Calculated properties

bixbyite In2O3 in Ia-3, F on O's site next to N on O's site, in its lowest form at each charge / HSE06 (remark: the pair may not be bound; not checked against measurements) / charge-state +2 relaxation volume, Fermi level pinned to the valence band edge: 5.4 Å³ / Ω_rel for q = +2 with E_F at the conduction-band minimum: 17.3 Å³ / biaxial strain coefficient of the defect formation energy ((001) plane, tensile positive), lowest value over all orientations, charge state +2, Fermi energy at the valence-band edge: -126 meV/% / maximum dE_f/dε over defect orientations for biaxial tensile strain in the (001) plane, q = +2, E_F at the VBM: 64 meV/% / strain derivative of the defect formation energy for uniaxial stress along [110] (tensile strain positive), charge state +2, E_F at the VBM, minimum over defect orientations: -70 meV/% / formation energy change per unit tensile strain under [110] uniaxial stress, highest value over orientations, q = +2, E_F at the valence band maximum: 52 meV/%
HfZrO4 in Pc, Si on Hf's site, an ordered alloy, in its lowest form at each charge / DD-r2SCAN (remark: not checked against measurements) / charge-state +1 relaxation volume, Fermi level pinned to the valence band edge: 5.6 Å³ / Ω_rel for q = +1 with E_F at the conduction-band minimum: 7.7 Å³
HfO2 in Pca21, F on O's site next to a vacancy of O, in its lowest form at each charge / HSE06 (remark: not checked against measurements) / relaxation volume in charge state 0: -0.7 Å³
Mo in Im-3m, carbon interstitial (C(i)) / r²SCAN / Ω_rel (supercell size: 216 sites): 8.8 Å³ / shortest defect–Mo distance: 1.95 Å / Bader charge on the C point-defect atom: -1.56 e
c-BN, substitutional nickel on the boron site (Ni(B)), lowest-energy configuration for each charge state / DD-r2SCAN (remark: not checked against measurements) / charge-state -1 relaxation volume, Fermi level pinned to the valence band edge: 9.7 Å³ / Ω_rel for q = -1 with E_F at the conduction-band minimum: 9.1 Å³ / linear strain dependence of the formation energy under in-plane biaxial tension on (001), defect charge -1, Fermi level pinned at the valence band edge: -389 meV/% / strain derivative of the defect formation energy for uniaxial stress along [110] (tensile strain positive), charge state -1, E_F at the VBM, minimum over defect orientations: -220 meV/% / formation energy change per unit tensile strain under [110] uniaxial stress, highest value over orientations, q = -1, E_F at the valence band maximum: -173 meV/%
fluorite-type CoSi2 in Fm-3m, substitutional sulfur on the cobalt site (S(Co)) / GGA-PBEsol (remark: not checked against measurements) / relaxation volume ΔV_rel: 8.8 Å³ / dE_f/dε for biaxial strain in the (001) plane, tension positive: -83 meV/% / dE_f/dε (uniaxial stress ∥ [100], tensile ε > 0): -26 meV/%
AlN, zirconium–hydrogen defect pair (Zr(Al)–H(i)), lowest-energy configuration for each charge state / DD-r2SCAN (remark: the pair may not be bound; not checked against measurements) / charge-state +2 relaxation volume, Fermi level pinned to the valence band edge: 10.6 Å³ / Ω_rel for q = +2 with E_F at the conduction-band minimum: 24.7 Å³ / linear strain dependence of the formation energy under in-plane biaxial tension on (001), defect charge +2, Fermi level pinned at the valence band edge: -75 meV/% / strain derivative of the defect formation energy for uniaxial stress along [100] (tensile strain positive), charge state +2, E_F at the VBM, minimum over defect orientations: -29 meV/% / formation energy change per unit tensile strain under [100] uniaxial stress, highest value over orientations, q = +2, E_F at the valence band maximum: -26 meV/%
SiC in P63mc, Te on Si's site at the stacking fault (4,1) on (0001), 4H polytype, Zhdanov numbers counted towards the Si face, charge 0 / r2SCAN (VASP) / relaxation volume at a bulk-like site far from the fault plane: 11.1 Å³
Co in P63/mmc, B migration by the interstitial mechanism, ferromagnetic, at the highest saddle for diffusion within the (001) plane, B next to 6 Co / RPBE (remark: rough, from a coarse k-mesh) / relaxation volume ΔV_rel: 9.5 Å³
α-Al2O3 in R-3c, calcium interstitial (Ca(i)), at the lowest point of the migration energy curve / HSE06 (remark: not checked against measurements) / charge-state +2 relaxation volume, Fermi level pinned to the valence band edge: 22.9 Å³ / Ω_rel for q = +2 with E_F at the conduction-band minimum: 39.3 Å³
HfSiO4 in I41/amd, La on Hf's site, in its lowest form at each charge / HSEsol (remark: not checked against measurements) / charge-state +1 relaxation volume, Fermi level pinned to the valence band edge: 18.5 Å³ / Ω_rel for q = +1 with E_F at the conduction-band minimum: 22.1 Å³
zircon-type ZrSiO4, substitutional lanthanum on the zirconium site (La(Zr)), lowest-energy configuration for each charge state / DD-r2SCAN (remark: not checked against measurements) / charge-state +1 relaxation volume, Fermi level pinned to the valence band edge: 19.2 Å³ / Ω_rel for q = +1 with E_F at the conduction-band minimum: 23.5 Å³
rhombohedral perovskite LaAlO3, carbon interstitial (C(i)), at the lowest point of the migration energy curve / HSE06 (remark: rough, as the host's stress is far from linear; a rival form or path lies close; depends on the cell's size; not checked against measurements) / charge-state +4 relaxation volume, Fermi level pinned to the valence band edge: 21.9 Å³ / Ω_rel for q = +4 with E_F at the conduction-band minimum: 16.1 Å³
A-type La2O3, substitutional vanadium on the lanthanum site, lowest-energy configuration for each charge state / HSE06 (remark: not checked against measurements) / charge-state +2 relaxation volume, Fermi level pinned to the valence band edge: 6.0 Å³ / Ω_rel for q = +2 with E_F at the conduction-band minimum: 7.7 Å³ / linear strain dependence of the formation energy under in-plane biaxial tension on (001), defect charge +2, Fermi level pinned at the valence band edge: 173 meV/% / strain derivative of the defect formation energy under uniaxial tension along [100], charge state +2, Fermi level at the VBM: 29 meV/%
wurtzite GaN in P63mc, O on N's site next to a vacancy of N, in its lowest form at each charge / r²SCAN (remark: not checked against measurements) / charge-state +1 relaxation volume, Fermi level pinned to the valence band edge: -0.8 Å³ / Ω_rel for q = +1 with E_F at the conduction-band minimum: 4.9 Å³ / linear strain dependence of the formation energy under in-plane biaxial tension on (001), defect charge +1, Fermi level pinned at the valence band edge: 9 meV/% / strain derivative of the defect formation energy for uniaxial stress along [100] (tensile strain positive), charge state +1, E_F at the VBM, minimum over defect orientations: -13 meV/% / formation energy change per unit tensile strain under [100] uniaxial stress, highest value over orientations, q = +1, E_F at the valence band maximum: 36 meV/%
MgO, substitutional tin on the magnesium site (Sn(Mg)), lowest-energy configuration for each charge state / DD-r2SCAN (remark: not checked against measurements) / relaxation volume in charge state 0: 17.2 Å³ / formation energy sensitivity to equibiaxial tensile strain in the (001) plane for the defect with charge 0, ∂E_form/∂ε: -272 meV/% / formation energy change per unit tensile strain under [110] uniaxial stress, defect charge 0: -127 meV/%